NbW5Mo4 in P4/mmm, No. 123, (110) surface, 8.9 Å thick film by r2SCAN+SOC => surface energy per unit area 3.2 J/m²
TiNiGeSi in Pmn2_1, No. 31, (100) surface, 5.8 Å thick film by SevenNet-0 (machine-learned potential) => surface energy per unit area 0.9 J/m²
TiRh2Al3 in P4/mmm, No. 123, (110) surface, 8.3 Å thick film by r2SCAN+SOC => surface energy per unit area 2.0 J/m²
CuSbS2 (copper antimony disulphide) in C2/c, No. 15, (001) surface, 8.0 Å thick film by LDA (remark: doubtful: it includes the strain energy of another functional's geometry) => surface energy per unit area 0.2 J/m²